Simulation summary

| compound | system | method | mean distance to the nearest neighbour [Å] | height between the outermost atoms [Å] | distance from a replaced site to the nearest atom of the rest of the film [Å] |
|---|---|---|---|---|---|
| TcCs2Br6 | film, in (110) orientation,, around 11 Å in thickness, indices relative to the ordered structure's axes, outermost Br exchanged for Cl | PBEsol | 2.699 | 10.46 | 2.331 |